DFT results

compound  space group  system  functional  remark  result
Rh_2 adsorbed on Si(100)-(2×1) with every dimer terminated as NH2–Si–Si–H and all NH2 ends on the same side of the row  -  energetically lowest form found, including reactive binding to the surface  rev-vdW-DF2  the same calculation in r2SCAN+rVV10 missed its lab check; may include a change of the surface itself; an atom lies within the surface; it reacts with the surface, and a lower structure may well be missing  E_form per atom (vs. bulk metal) 0.71 eV; average binding energy per atom of the supported cluster, free-atom reference (positive = bound) 5.40 eV
the reaction N(CH3)2* + O* → CH3NCH2* + OH* on Mo(110)  -  -  harmonic transition-state theory on optB88-vdW//rev-vdW-DF2  the same calculation in rev-vdW-DF2 missed its lab check on barriers; a lower path, on which other bonds change too, may exist  log10 k_fwd (s⁻¹ per site, unit coverages) at 200 °C -1.5; log10 k_fwd (s⁻¹ per site, unit coverages) at 300 °C 0.9; log10 k_fwd (s⁻¹ per site, unit coverages) at 400 °C 2.6; log10 of the reverse rate constant in s⁻¹ at 300 °C, per site at unit coverages 4.5
Mo-terminated A15 Mo3Si(001) / 4 atomic planes of hcp Ru(0001) / Mo-terminated A15 Mo3Si(001) junction  -  bottom-to-top order, 4:15:4 commensurate interface supercell (surface cells per layer), max. strain 1.4%, layer-to-layer twist of close-packed rows 14°, then 14°  r2SCAN + Landauer transport  this method missed its lab check on sharp joins of pure metals; an idealized interface  RA product 2.34 fΩ m²; R̄ 65.4 %; Landauer conductance divided by cross-sectional area 0.2790 ×10¹⁵ S/m²
bare Ru(0001)  -  surface Ru atom (bonded to 9 Ru, and to 2 C of the adsorbate; 0.3 Å above the adsorbate-free surface's top heavy atom) beside reacted W(CO)6 (split into C5O5W (on Ru) and CO (on Ru)), coverage 0.99 per nm²  RPBE ΔSCF on r2SCAN+rVV10 geometries  its lab check passed, but had no case like this; other products may be lower  Fermi-referenced Ru 3d5/2 XPS binding energy calibrated to a single measured peak 279.75 eV; XPS chemical shift of Ru 3d5/2 from the substrate component -0.25 eV
4H-SiC  P63mc  P on Si's site next to interstitial C, 4H polytype, charge 0, spin 1/2, on the hexagonal site of Si, about Cs symmetry, nucleus: C with 4 Si at 1.85 to 1.91 Å, 2.67 Å from the atom with the most spin, mean of 2 alike  HSE06  -  A(¹³C) principal value (smallest in magnitude) 18.1 MHz; A(¹³C) principal value (second largest in magnitude) 18.3 MHz; ¹³C hyperfine principal value Azz (largest in magnitude) 25.2 MHz; core-polarization correction to the ¹³C Fermi-contact hyperfine coupling -1.65 MHz
amorphous TiO2 with 4.1 OH per nm²  -  MoCl5 adsorbed on a full inhibitor layer of butylphosphonic acid (bound by BuPO3H2 + OH* → PC4H10O3* + H2O; 3.4 per nm²), less one molecule per cell,, 1.46 nm² cell  transition-state theory on HSE06-D3(BJ)//r2SCAN+rVV10  not checked against measurements; one patch of a glass that a learned potential made; the reference layer relaxed to a lower form; with estimated vibrations  Ea(molecular desorption, 400 °C) in the Arrhenius rate law 1.22 eV; log10 of the molecular desorption rate constant in s⁻¹ at 250 °C 6.8; log10 of the molecular desorption rate constant in s⁻¹ at 400 °C 9.4; log10 of the molecular desorption rate constant in s⁻¹ at 550 °C 11.1
the gas-phase reaction [Hf(OEt)4]2 → 2 Hf(OEt)4  -  -  r2SCAN-D4//PBE0-D3(BJ)  not checked against measurements  ΔH_diss at 298 K 153.3 kJ/mol
polar orthorhombic (Pca21) ZrO2  -  (001) film at +1% biaxial strain, uniform polarization reversal with oxygen crossing the cation planes, through Pbcm  r2SCAN+rVV10  this method missed its lab check; real films switch at far lower fields  Ec,int from the path's maximum slope, forward direction 13.7 MV/cm; backward-switching intrinsic Ec, from the steepest gradient of the energy–polarization path 13.6 MV/cm
Pca2₁ Hf0.5Zr0.5O2 with 6.25% Ge on the cation sites  -  (111)-oriented film at +1% epitaxial strain, biaxial, one Hf15Zr15Ge2O64 special quasirandom structure, uniform switching through the Pbcm phase, oxygen ions passing through the cation planes  LDA  not checked against measurements  switching barrier Eb 170.7 meV per formula unit; energy difference between the reversed and initial states at fixed dopant positions 5.5 meV per formula unit; spontaneous polarisation along c, taken as half the switched charge 76.7 μC/cm²
a-SiO2 slab with 4.1 surface OH per nm²  -  reaction PhSH → SPh* + H* (by S-H scission, opening one of the surface's Si-O bonds; PhSH = benzenethiol), lateral cell area: 1.45 nm²  HSE06-D3(BJ)//r2SCAN+rVV10  not checked against measurements; one patch of a glass that a learned potential made; the slab has a lower form  ΔEr for forming the adsorbed products from the non-interacting reactants -0.07 eV
amorphous HfO2 with 6.7 OH nm⁻² after the reaction O-H* + MoO2Cl2 → O-MoO2Cl* + HCl  -  reaction MoO2Cl* + H2 → MoHOCl(OH)*, lateral cell area: 1.19 nm²  r2SCAN+rVV10  one patch of a glass that a learned potential made  Bader atomic charge of the Mo atom taking part in the reaction, at the transition state 2.60 e; Bader atomic charge of the O atom taking part in the reaction, at the transition state -0.90 e
hydrogen interstitial (H_i) in a-InGaZnO4 quenched at a rate of 270 K/ps  -  charge +1, hydroxyl configuration, O coordinated to Zn at 1.91 Å and In at 2.19 Å, second-nearest O to H at 1.94 Å  r²SCAN  a learned potential made the glass; this method's wavenumbers just missed their lab check  harmonic O–H stretch wavenumber 3543 cm⁻¹; O–H distance 0.975 Å; Bader charge of H 0.61 e